Simulation summary

DFT-PBE predicts that CoAgCu2 (space group P4/mmm) (remark: doubtful) has an average band velocity magnitude at EF of 3.196 10⁵ m/s.
PET-OMat-S (machine-learned potential) gives the (10-10) face of Sn₂CdNi (space group No. 164) (film thickness 14.6 Å) a surface energy γ of 0.63 J/m².